Calculated properties

| crystal | system | theory | remark | lowest segregation energy, referenced to a substitutional site in bulk Ru (negative values favour segregation) [eV] |
|---|---|---|---|---|
| Pd impurity at the Σ7 (213̄0)[0001] symmetric tilt grain boundary in hexagonal close-packed Ru | one impurity atom per 0.61 nm² | RPBE | the same calculation in r2SCAN missed its lab check | -0.79 |